Simulation summary

According to r2SCAN, near-interface Ga_Si in a-SiO₂/a-InGaZnO₄ (model 2) (within a-SiO₂, 0.6 Å beyond interface 1, first shell of 4 O) (remark: one site in one model; shallow levels aren't counted) has a thermodynamically stable charge state with E_F at the valence band maximum of amorphous InGaZnO₄ of 0.00 e and an equilibrium charge state at E_F = E_C in a-InGaZnO₄ of -1 e.